Simulation summary

| compound | symmetry | method | result |
|---|---|---|---|
| Ba2Pt2Au | No. 71 | r2SCAN | partial DOS of Ba 5d states at EF per eV and Ba atom 0.31; partial DOS of Pt 5d states at EF per eV and Pt atom 0.19; partial DOS of Au 5d states at EF per eV and Au atom 0.063 |
| Y8GaGe3Se4 | No. 166 | r2SCAN+rVV10 | partial DOS of Y 4d states at EF per eV and Y atom 0.54; partial DOS of Ga 4s states at EF per eV and Ga atom 0.001; partial DOS of Ga 4p states at EF per eV and Ga atom 1.35; partial DOS of Ge 4s states at EF per eV and Ge atom 0.002; partial DOS of Ge 4p states at EF per eV and Ge atom 0.40; partial DOS of Se 4p states at EF per eV and Se atom 0.059 |